DFT results

At the transition-state theory on ωB97M-V//r²SCAN+rVV10 level, the reaction C6H15Si* + H2O → C6H16OSi + H* at a full inhibitor layer of butyl(dimethylamino)dimethylsilane (bound by SiMe2(nBu)(NMe2) + H* → SiC6H15* + C2H7N; 2.1 per nm²) on amorphous SiO2 with 4.1×10¹⁴ OH/cm² (surface cell area 1.45 nm², p = 10 Pa) (remark: r2SCAN+rVV10 missed its lab check on layers' densities and losses; a higher saddle may lie on the way; one patch of a glass that a learned potential made; the slab has a lower form) shows an Arrhenius parameter E_a for the rate constant from the adsorbed state at 250 °C of 1.43 eV, a log10 of the forward rate constant from the adsorbed state (s⁻¹) at 250 °C of -1.4, a common logarithm of the rate coefficient for the reverse process (per second) at 250 °C of 0.6 and a log10 of the reactive sticking coefficient at 250 °C of -14.6. At the optB88-vdW//r²SCAN+rVV10 level, the reaction MoCl5 → MoCl4(Cl)* + Cl* (in which the surface's Si-Cl bond parts, with what it took from the surface in brackets) on Cl- and NH-capped β-Si3N4(0001) (6.0 and 6.0 sites/nm², respectively) (lateral cell area: 1.50 nm²) (remark: r2SCAN+rVV10 missed its lab check on barriers) shows an energy barrier with respect to the adsorbed state of 1.70 eV and an apparent activation energy relative to the separated reactants of 1.21 eV. According to r²SCAN+rVV10, the reaction [C4H10Si]H* + Hf(NMe2)4 → [C4H10Si]Hf(NMe2)3* + HNMe2 (Hf(NMe2)4 = tetrakis(dimethylamido)hafnium) at a full inhibitor layer of butylsilane (bound by SiH3(nBu) → SiC4H11* + ½ H2; 4.7 per nm²) on clean W(110) (lateral cell area: 1.48 nm²) (remark: not checked against measurements; from a constrained structure, not a true saddle) has an apparent activation energy relative to the separated reactants of 4.33 eV and an energy barrier with respect to the adsorbed state of 4.95 eV. According to ωB97M-V//r²SCAN+rVV10, the reaction Hf(NMe2)4 → Hf(NMe2)3* + NMe2* (Hf(NMe2)4 = tetrakis(dimethylamido)hafnium) at a full inhibitor layer of aniline (bound by aniline → C6H6N* + H*; 1.7 per nm²), less one molecule per cell, on clean, unfunctionalized surface of amorphous HfO2 (lateral cell area: 1.19 nm²) (remark: not checked against measurements; one patch of a glass that a learned potential made; other bonds change too; the reference layer relaxed to a lower form) has a reaction energy from the separated reactants to the adsorbed products of -4.29 eV. At the transition-state theory on r²SCAN+rVV10 level, the reaction Hf(MeCp)2Me2 → Hf(MeCp)Me2* + MeCp* (Hf(MeCp)2Me2 = dimethylbis(methylcyclopentadienyl)hafnium) at a full inhibitor layer of butanethiol (bound by BuSH → C4H9S* + ½ H2; 5.7 per nm²) on bare Ru(0001) (1.57 nm² cell, gas at 10 Pa) (remark: not checked against measurements; a surface atom is drawn up, over an unknown barrier; from a constrained structure, not a true saddle; the top may be a constrained point on the way into the layer; with estimated vibrations) shows a base-10 logarithm of the Arrhenius A factor for reaction from the adsorbed precursor state in s⁻¹ at 250 °C of 11.2 and a log10 of the forward rate constant from the adsorbed state (s⁻¹) at 250 °C of -58.8. At the transition-state theory on optB88-vdW//r²SCAN+rVV10 level, tricarbonyl(trimethylenemethane)ruthenium adsorbed on a full inhibitor layer of (dimethylamino)dimethyl(octyl)silane (bound by SiMe2(nOct)(NMe2) → SiC12H28N* + ½ H2; 1.1 per nm²) on bare TiN(100) (1.78 nm² cell) (remark: not checked against measurements; with estimated vibrations) shows a log10 of the first-order rate constant for molecular desorption in s⁻¹ at 150 °C of 10.8, a log10 of the first-order rate constant for molecular desorption in s⁻¹ at 250 °C of 12.1 and a log10 of the first-order rate constant for molecular desorption in s⁻¹ at 350 °C of 13.0. At the transition-state theory on r²SCAN+rVV10 level, the reaction Ru(EtCp)2 → C14H17Ru* + H* (by C-H scission; Ru(EtCp)2 = bis(ethylcyclopentadienyl)ruthenium) at a full inhibitor layer of butylphosphonic acid (bound by BuPO3H2 + OH* → PC4H10O3* + H2O; 3.8 per nm²) on disordered RuO2 adlayer on Ru(0001) with surface OH coverage of 3.8 per nm² (model of native RuOx on Ru) (surface cell area 1.57 nm², p = 10 Pa) (remark: not checked against measurements; one patch of a glass that a learned potential made; with estimated vibrations) shows a base-10 logarithm of the Arrhenius A factor for reaction from the adsorbed precursor state in s⁻¹ at 250 °C of 13.5 and a log10 of the forward rate constant from the adsorbed state (s⁻¹) at 250 °C of -6.6. According to transition-state theory on r²SCAN+rVV10, the reaction Co(CO)3(NO) → Co(CO)3* + NO* at a full inhibitor layer of aniline (bound by aniline → C6H6N* + ½ H2; 5.4 per nm²) on clean Cu(111) (surface cell area 1.48 nm², p = 10 Pa) (remark: not checked against measurements; a structure isn't fully relaxed; a surface atom is drawn up, over an unknown barrier; from a constrained structure, not a true saddle; with estimated vibrations) has a base-10 logarithm of the Arrhenius A factor for reaction from the adsorbed precursor state in s⁻¹ at 250 °C of 12.3 and a log10 of the forward rate constant from the adsorbed state (s⁻¹) at 250 °C of -41.7. According to transition-state theory on ωB97M-V//r²SCAN+rVV10, bis(cyclopentadienyl)ruthenium adsorbed on hydroxylated wurtzite ZnO(0001), with 5.6 bridging OH per nm² (1.08 nm² cell) (remark: not checked against measurements; the polar slab has an unscreened field) has an Arrhenius desorption activation energy of the intact molecule at 250 °C of 0.71 eV, a log10 of the first-order rate constant for molecular desorption in s⁻¹ at 150 °C of 7.6, a log10 of the first-order rate constant for molecular desorption in s⁻¹ at 250 °C of 9.2, a log10 of the first-order rate constant for molecular desorption in s⁻¹ at 350 °C of 10.3 and a log10 of the first-order rate constant for molecular desorption in s⁻¹ at 450 °C of 11.1. At the transition-state theory on rev-vdW-DF2//r²SCAN+rVV10 level, MoO2Cl2 adsorbed on a full inhibitor layer of acetic acid (bound by AcOH → C2H3O2* + ½ H2; 7.2 per nm²), less one molecule per cell, on clean Pt(111) (surface cell area 1.67 nm², p = 10 Pa) (remark: not checked against measurements; with estimated vibrations) shows a lg θ_eq for molecular adsorption at 400 °C, with no reactions considered of -8.9. According to transition-state theory on r²SCAN+rVV10, H2O adsorbed on a full inhibitor layer of aniline (bound by aniline → C6H6N* + H*; 4.5 per nm²) on bare C54-TiSi2(001) (1.57 nm² cell) (remark: this method missed its lab check on layers' densities and losses; the slab has a lower form) has an Arrhenius desorption activation energy of the intact molecule at 250 °C of 0.83 eV, a log10 A (s⁻¹), molecular desorption, 250 °C of 16.3, a log10 of the first-order rate constant for molecular desorption in s⁻¹ at 150 °C of 6.5, a log10 of the first-order rate constant for molecular desorption in s⁻¹ at 250 °C of 8.4, a log10 of the first-order rate constant for molecular desorption in s⁻¹ at 350 °C of 9.6 and a log10 of the first-order rate constant for molecular desorption in s⁻¹ at 450 °C of 10.5. At the r²SCAN+rVV10 level, the reaction MoOCl4 → MoOCl3* + Cl* on TiC(100) (clean surface) (lateral cell area: 1.21 nm²) shows a transition-state Bader charge of the reacting Mo atom of 2.07 e and a transition-state Bader charge of the reacting Cl atom of -0.64 e. According to optB88-vdW//r²SCAN+rVV10, the reaction MoO2Cl2 → MoO2Cl* + Cl* at a full inhibitor layer of (dimethylamino)trimethylsilane (bound by SiMe3(NMe2) → SiC3H9* + C2H6N*; 1.1 per nm²), less one molecule per cell, on Mo(110), with half a layer of O in threefold hollows (2×1) (1.82 nm² cell) (remark: not checked against measurements) has a reaction energy from the separated reactants to the adsorbed products of -2.23 eV. According to transition-state theory on r²SCAN+rVV10, the reaction Hf(MeCp)2Me2 → C14H19Hf* + H* (by C-H scission; Hf(MeCp)2Me2 = dimethylbis(methylcyclopentadienyl)hafnium) on Mo native oxide, modeled as a-MoO3 with 4.1 OH/nm² (surface cell area 1.46 nm², p = 10 Pa) (remark: this method missed its lab check on sticking probabilities; a higher saddle may lie on the way; an unconfirmed saddle; an upper limit; one patch of a glass that a learned potential made; with estimated vibrations) has a base-10 logarithm of the Arrhenius A factor for reaction from the adsorbed precursor state in s⁻¹ at 250 °C of 12.0 and a log10 of the forward rate constant from the adsorbed state (s⁻¹) at 250 °C of -5.1. According to r²SCAN+rVV10, MoO2Cl2 adsorbed on a full inhibitor layer of acetic acid (bound by AcOH → C2H3O2* + ½ H2; 5.2 per nm²) on distorted bare cubic TaN(100) surface (lateral cell area: 1.54 nm²) (remark: the adsorbed precursor is ionized, so this holds only at about one per cell; the ideal slab's distortion is peculiar to this cell) has a shortest distance from the molecule's Mo to an inhibitor's H of 2.83 Å, a z(Mo, precursor) − z(top heavy atom, undisturbed layer) of 2.0 Å and a sum of the Bader net atomic charges over the adsorbed molecule of -0.66 e. According to transition-state theory on optB88-vdW//r²SCAN+rVV10, the reaction GaCl3 → GaCl2* + Cl* at a full inhibitor layer of aniline (bound by aniline + OH* → C6H6N* + H2O; 4.5 per nm²), less one molecule per cell, on amorphous Al2O3 with 7.2×10¹⁴ OH/cm² (surface cell area 1.11 nm², p = 10 Pa) (remark: not checked against measurements; from a constrained structure, not a true saddle; one patch of a glass that a learned potential made; the slab has a lower form; the top may be a constrained point on the way into the layer; with estimated vibrations) has a log10 of the forward rate constant from the adsorbed state (s⁻¹) at 250 °C of 10.4.